r2SCAN+U gives CuCoPdO4 (No. 74) an electrons per atom (filled shells, O 2p) of 4.9 and a band centre from the valence band top (filled shells, O 2p) of -4.54 eV.